{"compound": "GaN", "system": "pair made of a beryllium substitutional on gallium and fluorine in an interstitial position (Be_Ga–Fᵢ), defect charge 0, C1 point symmetry", "method": "RPBE at r2SCAN's lattice", "F–N bond length at the defect [Å]": 1.559, "Be–F bond length at the defect [Å]": 1.631}